Computed values

According to RPBE, ordered Hf0.25Ti0.75Si in P2_1/m has a near-Fermi-level density of states (DOS, window half-width ≈ 0.4 eV) of 0.401 states/eV per atom.